Calculations on wolframite-type gallium tantalate [P2/c] with derived from r²SCAN and from the RPA on formation and cohesion (on r²SCAN's orbitals) yield a formation energy difference (RPA − DFT) of 0.017 eV atom⁻¹. With HSE06, we obtain for NiVO₄ (nickel vanadium oxide) [C2/m] a computed VBM–CBM gap of 1.5 eV. Calculations on intermetallic Fe₂Co₅ [C2/m] with r2SCAN yield a bulk modulus B of 200 GPa. With r2SCAN, we obtain for intermetallic TmMn₆Ga₂Sn₄ [P6/mmm] a volume of 18 Å3/atom. Calculations on RaMn₂Sb₂ (radium manganese antimonide) [I4/mmm] with r2SCAN yield a volume of 29 Å3/atom. With r2SCAN, we obtain for montebrasite (LiAl(PO₄)(OH)) a modulus of elasticity in shear of 82 GPa and a tensile modulus of 199 GPa. Calculations on Mg₄Te₃S [Pmm2] with r2SCAN yield a crystallographic density Dx of 3.47 g/cm^3, a formation energy with respect to competing phases of 39 meV atom⁻¹ and an E_coh of 3.25 eV atom⁻¹. Calculations on tetragonal perovskite strontium hafnate with r2SCAN yield a volume of 14 Å3/atom.